Simulation summary

| compound | symmetry | case | theory | remark | formation enthalpy [eV atom⁻¹] |
|---|---|---|---|---|---|
| orthorhombic ordered AlP0.6As0.4 | Imm2, orthorhombic | - | GGA-PBEsol | - | -0.52 |
| monoclinic AsGa6P3Sb2 | Pm, monoclinic | - | DFT-LDA | doubtful: it includes the strain energy of another functional's geometry | -0.25 |
| HfTaW2O8 | P-1 | - | GGA-PBEsol | - | -2.46 |
| tetragonal N2ScY | P4/nmm, tetragonal | - | PET-MAD-S 1.6+D3(BJ) (machine-learned potential) | - | -2.13 |
| monoclinic CdI4Sn | C2/m, monoclinic | - | DFT-LDA | doubtful: it includes the strain energy of another functional's geometry | -0.84 |
| GeSiO4 | Cmmm | - | r²SCAN | doubtful: it includes the strain energy of another functional's geometry | -2.35 |
| HfSSe | P21/m | sheet, 1 layer | PET-OMat-S (machine-learned potential) | doubtful: it includes the strain energy of another functional's geometry | -1.47 |
| orthorhombic Al4TaTi | Amm2, orthorhombic | - | MACE-MPA-0 (machine-learned potential) | - | -0.35 |
| trigonal AlAs4BGa2 | P3m1, trigonal | - | PBE+D3(BJ) | doubtful: it includes the strain energy of another functional's geometry | -0.08 |
| hexagonal N3Ta2Zr | P-62m, hexagonal | - | GGA-PBE | - | -1.24 |
| TiTaNbC3 | Imm2 | - | rev-vdW-DF2 | doubtful: it includes the strain energy of another functional's geometry | -0.77 |
| monoclinic ordered Ta0.25Nb0.75As0.25P0.75 | Cm, monoclinic | - | GGA-PBE | - | -0.92 |